ordered HfTa₀.₅Nb₀.₅V₄ [R3m, no. 160] by PBE -> mean atomic volume 15.8 Å³/atom
ordered ZnSe₀.₅Te₀.₅ [R3m, no. 160], neutral vacancy on the tellurium sublattice, 28-atom supercell under +0.5% (0001) biaxial strain ({111} of the parent cubic lattice), pure-element chemical potentials by PET-MAD-S 1.6 (machine-learned potential) -> E_f 3.00 eV
Ba2AgSb [Fm-3m], (110) surface, 8.9 Å film by PBE+D3(BJ) -> computed bandgap energy 0.17 eV
rock-salt TiN [Fm-3m], (001) surface, 4.3 Å film by AM05 -> workfunction 2.42 eV; vs experiment: TiN (Fm-3m): work function 3.74 eV
InGaTe₅ [I-4, no. 82] by PBE -> computed bandgap energy 1.04 eV
GeSi₂N₄ [Pm, no. 6] by HSE06@PBE -> computed largest gap near EF 5.278 eV, computed energy gap between occupied and unoccupied states 5.278 eV
CaAgP [P-62m, no. 189] by HSE06 -> computed bandgap energy 0.24 eV
Pt4Se4Te3S [P3m1] by PBE+D3(BJ) -> density ρ 9.891 g/cm^3, mean nearest-neighbour distance 2.536 Å, unit-cell edge length a 7.709 Å, length of lattice vector c 4.929 Å, average distance from Te to its 3 nearest neighbors 2.657 Å, average distance from S to its 3 nearest neighbors 2.419 Å
MnCoFe₃Ni₃ [P-4m2, no. 115] by PET-OMat-S (machine-learned potential) -> E_f 0.02 eV atom⁻¹
CaHBr [P4/nmm, no. 129], sheet, 3 layers thick by PBE -> computed Eg (direct) 4.052 eV
Zr₂SnPtSe₈, sheet by PBE -> valence band maximum below the vacuum level 5.39 eV
MnAs [Pnma] by r2SCAN -> net magnetic moment μ 1.10 μB per atom; vs experiment: MnAs (phase not stated): saturation moment per atom 1.7 μB (saturation moment at 0 K)
CoTiO3 [R-3] by PBE -> unit-cell edge length a 5.050 Å, length of lattice vector c 14.00 Å, density ρ 4.987 g/cm^3, mean nearest-neighbour distance 1.915 Å, average distance from Co to its 6 nearest neighbors 2.092 Å; vs experiment: a = 5.066, c = 13.918 Å (ilmenite type, 298 K, X-ray diffraction), density 5 g/cm³ (rhombohedral, 298 K)
Hf2ZrS3Se3, neutral Zr-on-Hf antisite (next to 5 S and 1 Se) in a sheet, 27-atom cell, from the pure elements by PBE (remark: doubtful: it includes the strain energy of another functional's geometry) -> E_f 0.18 eV
Ga₂AlAs₃(1 0 0) surface [Imm2, no. 44], 4.0 Å thick film by PBE+D3(BJ) (remark: doubtful: it includes the strain energy of another functional's geometry) -> specific surface energy 0.74 J/m2
Si, sheet by PBEsol -> workfunction 4.54 eV
chalcopyrite AgInSe2 [I-42d], (110) surface, 12.9 Å film by r2SCAN -> valence band maximum below the vacuum level 5.83 eV
AuCu I, nickel substitutional on copper, 1 out of 16 by PBE -> substitutional energy 0.27 eV
ordered Hf₀.₅Zr₀.₅N [R-3m, no. 166], neutral carbon in an interstitial position, relative to the pure elements, supercell of 28 atoms by r2SCAN -> E_f 4.08 eV
In2PSb [P3m1], (11-20) surface, 4.4 Å film by PBEsol -> mean nearest-neighbour distance 2.561 Å, film thickness measured between the outermost atomic centers 3.173 Å, separation of the closest pair of atoms 2.487 Å
chalcopyrite-type ZnSiP₂(1 1 0) surface, 9.6 Å thick film by HSE06@PBE -> E_vac − E_CBM 4.40 eV
BaSrTiSnO6 [I-4] by PBEsol (remark: doubtful) -> directionally averaged hole effective mass (harmonic mean) 1.196 m_0
rock-salt YN(0 0 1) surface [Fm-3m, no. 225], 22.1 Å thick film by PBE -> valence band maximum below the vacuum level 3.24 eV
ε-Ti₂N(0 0 1) surface, 6.0 Å thick film by rVV10 -> computed bandgap energy 0.00 eV